First-principles data

The etch step (*O)3Si(OH) + HF(g) + HF(g) → (*O)2SiF(OH) + *OH + HF(g) (HF breaking the Si-O back bond, with a second HF as the proton's relay) on hydroxylated (101) surface of α-cristobalite SiO2 with 4.9 single silanol groups nm⁻² (1.63 nm² cell) was studied in r2SCAN+rVV10, where its product-state length of the new Si-F bond equals 1.59 Å and its product-state length of the new O-H bond equals 0.96 Å.